Cu2CdHfTe4 [#111] by r2SCAN+rVV10 => magnetization M 0.00 μ_B/atom